Relaxed structures from a DFT study of these cases:
- tricarbonyl(trimethylenemethane)ruthenium adsorbed on a full inhibitor layer of (dimethylamino)trimethylsilane (bound by SiMe3(NMe2) + H* → SiC3H9* + C2H7N; 2.5 per nm²) on α-cristobalite SiO2(101) with 4.9 single silanols per nm²
- the reaction O-H* + Ru(tmm)(CO)3 → O-Ru(CO)3(tmm·H)* (Ru(tmm)(CO)3 = tricarbonyl(trimethylenemethane)ruthenium) at a full inhibitor layer of (dimethylamino)trimethylsilane (bound by SiMe3(NMe2) + H* → SiC3H9* + C2H7N; 2.5 per nm²) on α-cristobalite SiO2(101) with 4.9 single silanols per nm²
- the reaction Ru(tmm)(CO)3 → Ru(tmm)(CO)2* + CO (Ru(tmm)(CO)3 = tricarbonyl(trimethylenemethane)ruthenium) at a full inhibitor layer of (dimethylamino)trimethylsilane (bound by SiMe3(NMe2) + H* → SiC3H9* + C2H7N; 2.5 per nm²) on α-cristobalite SiO2(101) with 4.9 single silanols per nm²
- tricarbonyl(trimethylenemethane)ruthenium adsorbed on a full inhibitor layer of (dimethylamino)trimethylsilane (bound by SiMe3(NMe2) + H* → SiC3H9* + C2H7N; 2.5 per nm²), less one molecule per cell, on α-cristobalite SiO2(101) with 4.9 single silanols per nm²
- the reaction O-H* + Ru(tmm)(CO)3 → O-Ru(CO)3(tmm·H)* (Ru(tmm)(CO)3 = tricarbonyl(trimethylenemethane)ruthenium) at a full inhibitor layer of (dimethylamino)trimethylsilane (bound by SiMe3(NMe2) + H* → SiC3H9* + C2H7N; 2.5 per nm²), less one molecule per cell, on α-cristobalite SiO2(101) with 4.9 single silanols per nm²
- the reaction Ru(tmm)(CO)3 → Ru(tmm)(CO)2* + CO (Ru(tmm)(CO)3 = tricarbonyl(trimethylenemethane)ruthenium) at a full inhibitor layer of (dimethylamino)trimethylsilane (bound by SiMe3(NMe2) + H* → SiC3H9* + C2H7N; 2.5 per nm²), less one molecule per cell, on α-cristobalite SiO2(101) with 4.9 single silanols per nm²

They can include metastable forms and reference structures, such as a clean host or a free molecule. Learned potentials proposed many of the starting structures, and made any amorphous part.

A slab (C19H54O67RuSi36), relaxed in r2SCAN+rVV10 with the first 40 atoms held:
177
Lattice="12.8567 0 0 -2.0524 12.6918 0 0 0 30" pbc="T T F"
H 7.08 2.814 6
H 3.353 5.987 6
H -0.375 9.16 6
H 8.755 12.333 6
H 1.73 0.184 6.474
H 10.859 3.357 6.474
H 7.132 6.53 6.474
H 3.405 9.703 6.474
O 5.86 1.102 7.332
O 2.133 4.275 7.332
O 11.262 7.448 7.332
O 7.535 10.621 7.332
Si 6.589 2.542 7.355
Si 2.862 5.715 7.355
Si -0.866 8.888 7.355
Si 8.264 12.061 7.355
Si 2.254 0.295 7.843
O 9.267 0.518 7.774
Si 11.383 3.467 7.843
O 5.539 3.691 7.774
Si 7.656 6.64 7.843
O 1.812 6.864 7.774
Si 3.929 9.813 7.843
O 10.941 10.037 7.774
O 0 2.816 7.898
O 9.129 5.989 7.898
O 5.402 9.162 7.898
O 1.675 12.335 7.898
Si 5.232 0.017 8.345
O 2.383 1.84 8.29
Si 1.505 3.19 8.345
O 11.512 5.013 8.29
Si 10.634 6.363 8.345
O 7.785 8.186 8.29
Si 6.907 9.536 8.345
O 4.058 11.358 8.29
O 7.806 2.577 8.414
O 4.078 5.75 8.414
O 0.351 8.923 8.414
O 9.481 12.096 8.414
Si 9.099 1.719 8.834
Si 10.78 11.241 8.834
O 10.407 2.668 8.868
Si 5.377 4.893 8.85
O 6.683 5.844 8.864
Si 1.646 8.062 8.85
O 2.953 9.017 8.865
O -0.774 12.195 8.865
O 1.567 3.819 9.827
O 10.657 7.001 9.824
O 7.011 10.142 9.85
O 5.225 0.627 9.859
O 8.831 1.099 10.295
O 5.189 4.314 10.346
O 1.432 7.467 10.336
O 10.579 10.634 10.309
O 0.256 2.067 11.245
O 5.689 8.345 11.164
Si 1.005 3.497 11.303
O 9.416 5.218 11.281
Si 10.13 6.669 11.309
Si 6.449 9.764 11.317
O 1.922 11.558 11.32
Si 4.721 0.297 11.364
O 10.976 0.559 11.711
O -0.057 4.641 11.703
Si 9.503 1.216 11.753
Si 5.786 4.449 11.845
Si 2.047 7.577 11.829
O 9.089 7.803 11.779
Si -1.667 10.797 11.789
O 5.377 10.898 11.75
O 3.702 1.414 11.935
O 7.263 3.799 11.923
O 3.531 6.944 11.862
O -0.206 10.126 11.884
Si 12.449 0.986 12.24
O 9.639 2.756 12.21
O -1.534 12.348 12.228
Si 8.798 4.133 12.303
O 5.898 5.992 12.319
O 11.368 6.716 12.335
Si 5.039 7.361 12.272
O 2.164 9.116 12.298
O 5.966 0.269 12.403
O 2.214 3.512 12.367
Si 1.301 10.477 12.356
O 7.581 9.738 12.48
O 8.551 0.414 12.785
O 4.812 3.649 12.85
Si -0.223 5.824 12.793
O 1.103 6.744 12.845
O 10.189 10.043 12.79
Si 5.229 12.12 12.787
Si 3.502 2.696 12.91
Si 8.969 8.988 12.875
O 12.344 1.598 13.722
O 5.083 8.163 13.67
O 8.978 4.767 13.789
O 1.411 10.986 13.887
H -0.876 8.356 14.03
H 8.733 11.707 14.067
H 0.99 11.797 14.185
O -0.488 5.234 14.281
H 4.938 10.528 14.299
O 5.117 11.477 14.307
O 3.26 2.275 14.449
H 11.539 4.755 14.382
O 9.008 8.433 14.384
H 8.58 4.257 14.503
H 3.059 5.318 14.526
H 9.64 0.091 14.865
H 5.243 5.407 15.05
C 8.568 12.323 14.954
H 6.82 6.186 15.147
C -1.006 8.485 15.103
H -1.365 11.695 15.102
Si 11.986 0.867 15.177
O 7.789 2.547 15.202
H 1.5 4.859 15.194
H 2.63 7.704 15.348
Si 5.113 7.882 15.31
H 1.56 0.511 15.413
C 2.57 4.885 15.401
H -0.65 9.487 15.353
C 7.418 1.506 15.55
H 7.291 8.922 15.543
H 9.992 5.765 15.643
C 5.806 6.184 15.56
H -0.352 7.767 15.604
Si 10.085 8.241 15.654
C -1.385 12.633 15.667
H 3.181 9.315 15.798
H 8.532 11.65 15.81
Si 3.19 3.194 15.85
C 3.39 8.246 15.915
H 10.394 2.521 16.015
H 5.673 3.515 16.019
H 6.075 10.103 16.008
C 6.34 9.049 16.056
C 2.935 12.659 16.093
H 12.036 3.146 16.187
H 2.73 5.563 16.243
O 1.787 12.648 16.184
C 11.418 2.252 16.29
C 9.79 6.549 16.369
Ru 4.79 12.613 16.368
H 5.872 5.923 16.617
C 4.85 3.261 16.68
H 8.755 6.441 16.705
H 9.971 10.495 16.71
H -1.33 12.382 16.728
H 1.017 2.409 16.835
H 3.26 8.005 16.973
C 9.761 9.472 17.019
C 2.053 2.495 17.146
H 6.488 8.794 17.11
H 5.079 2.309 17.153
H 10.442 6.395 17.233
H 11.414 1.968 17.345
H 8.751 9.426 17.426
H 2.385 1.527 17.52
H 4.806 4.018 17.468
H 7.13 11.301 17.458
C 6.617 12.23 17.667
H 9.298 0.41 17.807
H 10.456 9.237 17.832
H 4.894 10.122 17.843
H 2.082 3.202 17.982
C 4.48 11.103 18.022
C 6.728 0.771 18.333
C 5.351 12.193 18.314
H 3.479 11.125 18.436
H 7.316 1.674 18.453
H 5.727 0.814 18.749
C 6.887 12.335 21.28
O 5.906 11.864 21.571

A slab (C18H54O66RuSi36), relaxed in r2SCAN+rVV10 with the first 40 atoms held:
175
Lattice="12.8567 0 0 -2.0524 12.6918 0 0 0 30" pbc="T T F"
H 7.08 2.814 6
H 3.353 5.987 6
H -0.375 9.16 6
H 8.755 12.333 6
H 1.73 0.184 6.474
H 10.859 3.357 6.474
H 7.132 6.53 6.474
H 3.405 9.703 6.474
O 5.86 1.102 7.332
O 2.133 4.275 7.332
O 11.262 7.448 7.332
O 7.535 10.621 7.332
Si 6.589 2.542 7.355
Si 2.862 5.715 7.355
Si -0.866 8.888 7.355
Si 8.264 12.061 7.355
Si 2.254 0.295 7.843
O 9.267 0.518 7.774
Si 11.383 3.467 7.843
O 5.539 3.691 7.774
Si 7.656 6.64 7.843
O 1.812 6.864 7.774
Si 3.929 9.813 7.843
O 10.941 10.037 7.774
O 0 2.816 7.898
O 9.129 5.989 7.898
O 5.402 9.162 7.898
O 1.675 12.335 7.898
Si 5.232 0.017 8.345
O 2.383 1.84 8.29
Si 1.505 3.19 8.345
O 11.512 5.013 8.29
Si 10.634 6.363 8.345
O 7.785 8.186 8.29
Si 6.907 9.536 8.345
O 4.058 11.358 8.29
O 7.806 2.577 8.414
O 4.078 5.75 8.414
O 0.351 8.923 8.414
O 9.481 12.096 8.414
Si 9.1 1.719 8.834
Si 1.646 8.062 8.85
Si 10.78 11.241 8.835
O 10.407 2.668 8.868
Si 5.377 4.893 8.85
O 6.683 5.843 8.864
O 2.952 9.017 8.866
O -0.774 12.195 8.865
O 1.568 3.821 9.827
O 10.658 6.999 9.825
O 7.01 10.143 9.849
O 5.225 0.626 9.859
O 8.834 1.1 10.296
O 5.188 4.315 10.346
O 1.43 7.464 10.335
O 10.579 10.636 10.31
O 0.256 2.066 11.239
O 5.686 8.346 11.163
Si 1.003 3.496 11.301
O 9.411 5.221 11.283
Si 10.129 6.669 11.309
Si 6.447 9.765 11.316
O 1.917 11.559 11.32
Si 4.719 0.298 11.364
O 10.975 0.561 11.721
O -0.06 4.638 11.703
O 5.375 10.899 11.749
Si 9.502 1.218 11.756
Si 5.783 4.45 11.845
Si 2.045 7.575 11.827
O 9.09 7.806 11.776
Si -1.668 10.799 11.791
O 3.7 1.416 11.934
O 7.26 3.799 11.923
O 3.53 6.943 11.861
O -0.208 10.126 11.889
Si 12.452 0.989 12.24
O 9.636 2.758 12.213
O -1.534 12.349 12.23
Si 8.794 4.135 12.305
O 5.897 5.993 12.319
O 11.367 6.714 12.337
Si 5.036 7.362 12.271
O 2.163 9.114 12.294
O 5.962 0.267 12.405
O 2.21 3.512 12.367
Si 1.301 10.476 12.356
O 7.578 9.738 12.479
O 8.547 0.417 12.784
O 4.808 3.651 12.85
Si -0.224 5.821 12.793
O 1.101 6.743 12.843
O 10.184 10.047 12.792
Si 5.227 12.12 12.787
Si 3.499 2.697 12.91
Si 8.967 8.989 12.874
O 12.358 1.61 13.72
O 5.077 8.165 13.667
O 8.971 4.768 13.791
O 1.416 10.979 13.888
H -0.877 8.342 14.028
H 8.751 11.702 14.124
H 1.018 11.801 14.188
O -0.483 5.232 14.281
H 4.942 10.53 14.302
O 5.118 11.48 14.307
O 3.257 2.275 14.448
H 11.555 4.734 14.381
O 9.003 8.431 14.381
H 8.581 4.253 14.506
H 3.052 5.318 14.534
H 9.653 0.141 14.835
C 8.57 12.362 14.975
H 5.252 5.417 15.051
H 6.828 6.201 15.14
C -1.011 8.497 15.097
H -1.36 11.718 15.098
Si 12.001 0.894 15.181
O 7.825 2.535 15.226
H 1.5 4.853 15.213
Si 5.113 7.89 15.308
H -0.668 9.509 15.322
H 1.571 0.524 15.432
C 2.571 4.881 15.413
H 2.632 7.692 15.359
H 7.283 8.954 15.529
C 7.443 1.498 15.573
H 10.012 5.769 15.645
C 5.815 6.196 15.559
H -0.349 7.8 15.617
Si 10.082 8.245 15.651
C -1.379 12.649 15.674
H 3.172 9.31 15.796
Si 3.203 3.193 15.852
C 3.39 8.243 15.918
H 8.497 11.733 15.861
H 10.433 2.58 16.001
H 5.685 3.524 15.976
H 6.058 10.116 16.018
C 6.335 9.065 16.05
C 2.945 12.656 16.09
H 12.087 3.173 16.191
O 1.796 12.646 16.168
C 11.45 2.292 16.287
H 2.735 5.558 16.254
C 9.797 6.553 16.368
Ru 4.796 12.607 16.383
H 5.887 5.935 16.615
C 4.876 3.265 16.653
H 8.761 6.435 16.697
H 9.925 10.506 16.676
H -1.335 12.385 16.732
H 1.049 2.402 16.879
H 3.268 8.007 16.979
C 9.752 9.482 17.007
H 5.12 2.313 17.118
H 6.495 8.8 17.1
C 2.092 2.487 17.167
H 10.446 6.407 17.236
H 11.427 2.008 17.342
H 4.844 4.02 17.443
H 8.752 9.414 17.433
H 2.433 1.518 17.529
H 7.123 11.294 17.495
C 6.611 12.225 17.699
H 9.292 0.404 17.84
H 10.47 9.281 17.809
H 4.886 10.119 17.86
H 2.14 3.192 18.005
C 4.471 11.1 18.036
C 6.716 0.768 18.345
C 5.34 12.19 18.336
H 3.465 11.122 18.44
H 7.302 1.671 18.469
H 5.711 0.812 18.749

A slab (C16H46O67RuSi35), relaxed in r2SCAN+rVV10 with the first 40 atoms held:
165
Lattice="12.8567 0 0 -2.0524 12.6918 0 0 0 27.5" pbc="T T F"
H 7.08 2.814 6
H 3.353 5.987 6
H -0.375 9.16 6
H 8.755 12.333 6
H 1.73 0.184 6.474
H 10.859 3.357 6.474
H 7.132 6.53 6.474
H 3.405 9.703 6.474
O 5.86 1.102 7.332
O 2.133 4.275 7.332
O 11.262 7.448 7.332
O 7.535 10.621 7.332
Si 6.589 2.542 7.355
Si 2.862 5.715 7.355
Si -0.866 8.888 7.355
Si 8.264 12.061 7.355
Si 2.254 0.295 7.843
O 9.267 0.518 7.773
Si 11.383 3.467 7.843
O 5.539 3.691 7.773
Si 7.656 6.64 7.843
O 1.812 6.864 7.773
Si 3.929 9.813 7.843
O 10.941 10.037 7.773
O 0 2.816 7.898
O 9.129 5.989 7.898
O 5.402 9.162 7.898
O 1.675 12.335 7.898
Si 5.232 0.017 8.345
O 2.383 1.84 8.29
Si 1.505 3.19 8.345
O 11.512 5.013 8.29
Si 10.634 6.363 8.345
O 7.785 8.186 8.29
Si 6.907 9.536 8.345
O 4.058 11.358 8.29
O 7.806 2.577 8.414
O 4.078 5.75 8.414
O 0.351 8.923 8.414
O 9.481 12.096 8.414
Si 9.101 1.719 8.844
Si 5.378 4.895 8.844
Si 1.648 8.065 8.846
Si 10.781 11.241 8.846
O 10.408 2.67 8.865
O 6.682 5.847 8.864
O 2.953 9.017 8.866
O -0.772 12.194 8.864
O 5.246 0.639 9.839
O 1.573 3.79 9.845
O 10.641 6.978 9.84
O 6.977 10.147 9.837
O 8.863 1.129 10.324
O 5.173 4.323 10.333
O 1.423 7.472 10.329
O 10.592 10.672 10.343
Si 4.649 0.363 11.313
O 0.128 2.118 11.254
Si 0.944 3.51 11.302
Si 10.057 6.729 11.323
O 5.568 8.455 11.256
Si 6.347 9.87 11.293
O 1.857 11.616 11.298
O 9.306 5.299 11.358
O -0.078 4.715 11.639
O 5.314 11.065 11.625
O 3.62 1.534 11.723
O 9.052 7.926 11.718
Si 9.432 1.287 11.827
Si 5.723 4.495 11.842
Si 2.001 7.63 11.83
O 10.896 0.615 11.918
O 3.472 6.979 11.931
Si -1.719 10.867 11.852
O 7.185 3.826 11.975
O -0.261 10.2 12.02
O 9.578 2.839 12.249
Si 12.395 1.063 12.329
O 5.856 6.043 12.288
Si 4.981 7.402 12.336
O 2.126 9.18 12.256
O -1.604 12.418 12.285
O 5.84 0.376 12.411
Si 8.702 4.195 12.384
O 11.277 6.755 12.39
O 7.49 9.874 12.44
Si 1.273 10.55 12.371
O 2.075 3.484 12.459
O 8.424 0.509 12.821
Si 3.444 2.696 12.842
O 4.683 3.734 12.806
Si -0.283 5.862 12.752
O 1.005 6.838 12.831
Si 8.852 9.092 12.829
O 10.108 10.111 12.837
Si 5.106 12.2 12.758
O 12.418 1.752 13.787
O 5.049 8.095 13.793
O 8.681 4.736 13.907
O 1.334 11.137 13.88
O -0.587 5.201 14.209
H 2.189 11.392 14.242
O 4.833 11.496 14.198
O 3.358 2.092 14.326
H -0.285 4.296 14.345
O 8.695 8.503 14.328
H 5.142 10.59 14.299
H 9.492 4.978 14.361
H -0.859 7.975 14.484
H 3.84 5.355 14.673
H 6.417 2.548 14.818
H 8.22 12.37 14.82
H 2.548 6.543 14.865
H 9.498 8.469 14.863
H -0.99 9.761 14.866
H 9.618 1.281 15.161
C -0.753 8.765 15.215
C 3.496 6.197 15.28
H -1.771 11.75 15.327
Si 12.093 1.278 15.353
H 5.681 4.028 15.422
H 6.852 6.247 15.445
Si 4.759 7.563 15.351
H 1.507 0.312 15.506
C 10.384 0.56 15.457
C 5.803 2.963 15.623
H 3.269 12.532 15.641
C 0.508 0.006 15.823
Si 4.187 2.052 15.769
H 3.174 9.419 15.795
H 0.3 6.468 16.082
C 6.356 6.977 16.09
H 11.404 3.513 16.181
H 7.049 7.811 16.221
H 1.59 12.353 16.204
C 4.534 0.288 16.252
H 0.308 3.327 16.288
H 3.305 5.827 16.29
C 0.223 8.629 16.252
C 4.061 9.014 16.29
C 12.21 2.81 16.405
H 4.782 9.825 16.419
H 10.171 0.248 16.483
O 9.73 5.755 16.479
H 6.37 2.862 16.553
H 2.669 3.767 16.732
C 10.266 6.726 16.768
C 0.398 7.306 16.76
H -0.051 10.67 16.92
H -1.539 12.518 16.902
C 3.076 2.809 17.061
H 6.188 6.51 17.065
Ru 11.287 8.267 17.246
C 0.194 9.664 17.236
H 4.893 0.27 17.286
H 2.237 2.148 17.289
H 3.757 8.695 17.291
C 9.886 9.572 17.316
O 9.061 10.365 17.355
H 12.12 2.545 17.462
H 1.033 7.162 17.627
H 3.625 2.979 17.99
H 0.828 9.572 18.109
C 11.324 7.909 19.126
O 11.394 7.695 20.247

A slab (C16H46O67RuSi35), relaxed in r2SCAN+rVV10 with the first 40 atoms held:
165
Lattice="12.8567 0 0 -2.0524 12.6918 0 0 0 27.5" pbc="T T F"
H 7.08 2.814 6
H 3.353 5.987 6
H -0.375 9.16 6
H 8.755 12.333 6
H 1.73 0.184 6.474
H 10.859 3.357 6.474
H 7.132 6.53 6.474
H 3.405 9.703 6.474
O 5.86 1.102 7.332
O 2.133 4.275 7.332
O 11.262 7.448 7.332
O 7.535 10.621 7.332
Si 6.589 2.542 7.355
Si 2.862 5.715 7.355
Si -0.866 8.888 7.355
Si 8.264 12.061 7.355
Si 2.254 0.295 7.843
O 9.267 0.518 7.773
Si 11.383 3.467 7.843
O 5.539 3.691 7.773
Si 7.656 6.64 7.843
O 1.812 6.864 7.773
Si 3.929 9.813 7.843
O 10.941 10.037 7.773
O 0 2.816 7.898
O 9.129 5.989 7.898
O 5.402 9.162 7.898
O 1.675 12.335 7.898
Si 5.232 0.017 8.345
O 2.383 1.84 8.29
Si 1.505 3.19 8.345
O 11.512 5.013 8.29
Si 10.634 6.363 8.345
O 7.785 8.186 8.29
Si 6.907 9.536 8.345
O 4.058 11.358 8.29
O 7.806 2.577 8.414
O 4.078 5.75 8.414
O 0.351 8.923 8.414
O 9.481 12.096 8.414
Si 9.101 1.72 8.843
Si 5.38 4.897 8.843
Si 1.648 8.065 8.846
Si 10.778 11.239 8.845
O 10.408 2.67 8.866
O 6.682 5.85 8.863
O 2.953 9.017 8.865
O -0.773 12.191 8.865
O 5.247 0.628 9.845
O 10.667 6.999 9.826
O 6.979 10.138 9.842
O 1.544 3.782 9.854
O 8.855 1.136 10.323
O 5.198 4.329 10.337
O 1.426 7.474 10.33
O 10.566 10.652 10.331
Si 4.66 0.358 11.326
O 0.159 2.094 11.298
Si 0.949 3.503 11.334
O 9.302 5.276 11.255
Si 10.063 6.703 11.287
O 5.552 8.456 11.262
Si 6.354 9.856 11.299
O 1.851 11.62 11.322
O 5.34 11.061 11.643
O 3.651 1.54 11.746
O -0.08 4.697 11.701
O 9.019 7.87 11.681
Si 9.447 1.282 11.818
Si 5.747 4.509 11.845
Si 1.998 7.633 11.832
Si -1.727 10.817 11.835
O 10.905 0.6 11.881
O 3.466 6.969 11.937
O 7.213 3.852 12.003
O -0.265 10.148 11.957
Si 12.403 1.02 12.34
O 9.597 2.832 12.255
Si 8.753 4.203 12.343
O 5.875 6.059 12.297
Si 4.971 7.403 12.344
O 2.136 9.184 12.259
O -1.613 12.361 12.283
O 5.855 0.356 12.42
O 11.252 6.718 12.378
O 7.498 9.827 12.447
Si 1.248 10.534 12.363
O 2.112 3.49 12.458
O 8.438 0.52 12.823
O 4.712 3.753 12.81
Si -0.284 5.872 12.793
O 0.992 6.861 12.833
Si 8.856 9.024 12.806
O 10.115 10.035 12.821
Si 5.13 12.197 12.772
Si 3.474 2.712 12.856
O 12.398 1.655 13.812
O 5.032 8.087 13.805
O 9.003 4.758 13.85
O 1.215 11.103 13.877
H 8.693 5.634 14.103
O 4.893 11.508 14.223
O -0.463 5.313 14.303
O 8.731 8.344 14.278
H 5.169 10.59 14.313
H 2.008 11.472 14.277
O 3.428 2.13 14.351
H 6.56 2.15 14.489
H 11.603 4.792 14.482
H -0.997 8.169 14.547
H 3.784 5.345 14.736
H 2.49 6.543 14.708
H 8.913 11.722 14.728
H 9.736 0.288 14.864
H 9.471 8.487 14.884
H -1.246 9.921 15.038
H 6.127 3.714 15.174
C 3.386 6.227 15.245
C -0.933 8.924 15.323
C 8.605 12.599 15.306
Si 12.001 1.192 15.358
C 6.113 2.638 15.358
Si 4.646 7.589 15.354
H -0.994 12.345 15.508
H 6.628 6.14 15.646
H 3.144 12.359 15.593
Si 4.393 2.011 15.704
H 10.553 3.154 15.747
H 3.072 9.47 15.698
H 0.296 6.654 16.026
C 0.681 0.477 16.122
C 4.491 0.222 16.218
H 1.471 1.227 16.171
H 6.757 2.439 16.219
C 11.428 2.722 16.244
H 3.071 5.921 16.245
C 6.208 7 16.174
H 6.966 7.785 16.179
C 3.929 9.061 16.24
H 1.466 12.42 16.208
H 12.217 3.478 16.28
C 0.082 8.795 16.323
H 8.373 12.26 16.318
H 4.653 9.865 16.394
O 9.61 5.781 16.549
C 0.363 7.461 16.744
C 10.196 6.719 16.844
H 3.922 4.065 16.999
H 0.493 0.105 17.133
H 2.536 2.98 17.07
C 3.626 3.018 17.076
H -0.298 10.772 17.127
H 4.882 0.159 17.238
H 6.021 6.694 17.206
H 3.573 8.757 17.229
H 11.135 2.497 17.272
Ru 11.21 8.258 17.354
C 0.02 9.767 17.368
H 1.033 7.316 17.584
C 9.738 9.456 17.6
O 8.862 10.174 17.771
H 3.967 2.651 18.048
H 0.688 9.664 18.215
C 11.367 7.775 19.196
O 11.499 7.496 20.297

A slab (C16H46O67RuSi35), relaxed in r2SCAN+rVV10 with the first 40 atoms held:
165
Lattice="12.8567 0 0 -2.0524 12.6918 0 0 0 27.5" pbc="T T F"
H 7.08 2.814 6
H 3.353 5.987 6
H -0.375 9.16 6
H 8.755 12.333 6
H 1.73 0.184 6.474
H 10.859 3.357 6.474
H 7.132 6.53 6.474
H 3.405 9.703 6.474
O 5.86 1.102 7.332
O 2.133 4.275 7.332
O 11.262 7.448 7.332
O 7.535 10.621 7.332
Si 6.589 2.542 7.355
Si 2.862 5.715 7.355
Si -0.866 8.888 7.355
Si 8.264 12.061 7.355
Si 2.254 0.295 7.843
O 9.267 0.518 7.773
Si 11.383 3.467 7.843
O 5.539 3.691 7.773
Si 7.656 6.64 7.843
O 1.812 6.864 7.773
Si 3.929 9.813 7.843
O 10.941 10.037 7.773
O 0 2.816 7.898
O 9.129 5.989 7.898
O 5.402 9.162 7.898
O 1.675 12.335 7.898
Si 5.232 0.017 8.345
O 2.383 1.84 8.29
Si 1.505 3.19 8.345
O 11.512 5.013 8.29
Si 10.634 6.363 8.345
O 7.785 8.186 8.29
Si 6.907 9.536 8.345
O 4.058 11.358 8.29
O 7.806 2.577 8.414
O 4.078 5.75 8.414
O 0.351 8.923 8.414
O 9.481 12.096 8.414
Si 9.1 1.718 8.843
Si 5.379 4.893 8.845
Si 1.648 8.064 8.846
Si 10.783 11.241 8.849
O 10.407 2.669 8.866
O 6.681 5.849 8.863
O 2.952 9.017 8.865
O -0.774 12.198 8.863
O 5.223 0.649 9.834
O 1.569 3.807 9.837
O 10.639 6.986 9.838
O 6.973 10.168 9.83
O 8.846 1.117 10.317
O 5.196 4.302 10.333
O 1.424 7.465 10.327
O 10.629 10.667 10.35
O 0.118 2.145 11.24
O 5.519 8.491 11.197
Si 4.625 0.405 11.312
Si 0.926 3.543 11.289
O 9.282 5.309 11.329
Si 10.038 6.738 11.315
Si 6.318 9.893 11.275
O 1.811 11.669 11.324
O -0.096 4.751 11.621
O 5.296 11.093 11.619
O 3.623 1.6 11.725
O 9.033 7.937 11.709
Si 9.423 1.284 11.815
Si 5.725 4.522 11.845
Si 1.99 7.644 11.831
O 10.89 0.619 11.897
Si -1.724 10.884 11.873
O 3.459 6.991 11.957
O 7.18 3.855 12.05
O -0.267 10.239 12.127
O 9.573 2.84 12.211
O 5.869 6.086 12.213
O 2.12 9.203 12.215
Si 12.383 1.087 12.309
Si 4.979 7.431 12.296
O -1.617 12.443 12.276
O 5.835 0.42 12.386
O 2.056 3.539 12.447
Si 8.72 4.206 12.38
O 11.246 6.765 12.397
O 7.455 9.877 12.428
Si 1.287 10.575 12.403
Si -0.301 5.887 12.747
Si 5.082 12.232 12.747
O 8.431 0.503 12.826
Si 3.426 2.761 12.843
O 4.664 3.806 12.827
O 0.984 6.865 12.834
Si 8.822 9.103 12.817
O 10.074 10.128 12.829
O 5.111 8.128 13.738
O 12.393 1.786 13.76
O 8.821 4.75 13.901
O 1.478 11.129 13.919
O -0.619 5.203 14.195
H 2.392 11.264 14.202
O 4.732 11.552 14.185
O 3.299 2.165 14.326
H 9.69 4.894 14.288
O 8.642 8.519 14.318
H -0.198 4.353 14.365
H 5.263 10.798 14.464
H -1.023 7.906 14.622
H 6.312 2.813 14.783
H 9.436 8.448 14.864
H 9.836 0.378 15.022
H 5.803 5.348 15.018
H -1.155 9.703 14.974
H 6.243 1.082 15.141
H 10.365 11.605 15.111
H 7.182 6.415 15.222
H 2.855 6.637 15.171
Si 12.098 1.34 15.336
Si 5.096 7.703 15.346
C -0.943 8.708 15.344
H -0.929 12.42 15.272
H 9.737 2.108 15.353
C 5.953 2.071 15.499
C 10.268 1.188 15.614
C 6.171 6.209 15.578
H 2.735 8.33 15.634
C -1.961 12.405 15.634
Si 4.117 2.183 15.777
C 3.312 7.414 15.791
H 6.691 9.525 15.826
H 0.943 2.995 15.993
H 3.855 4.633 16.028
H 1.538 12.488 16.184
H 0.046 6.41 16.267
C 5.771 9.16 16.29
H 6.481 2.243 16.442
C -0.041 2.71 16.375
H 12.173 3.595 16.383
C -0.013 8.57 16.423
H 5.054 9.981 16.374
O 9.521 5.677 16.636
H 6.232 5.917 16.63
H 10.062 0.971 16.666
C 3.705 3.766 16.672
H -1.956 12.158 16.698
C 3.512 0.722 16.758
H 3.191 7.119 16.836
C 10.02 6.676 16.892
C 0.119 7.248 16.949
H 2.467 0.845 17.05
H 2.674 3.788 17.031
H -0.268 10.623 17.062
H 6.03 8.867 17.311
H 0.087 2.399 17.414
Ru 11.015 8.24 17.358
C -0.059 9.615 17.395
C 9.621 9.56 17.388
O 8.802 10.36 17.421
H 4.359 3.89 17.54
H 4.102 0.607 17.672
H 0.721 7.101 17.837
H 0.538 9.518 18.293
C 10.997 7.908 19.24
O 11.028 7.714 20.367
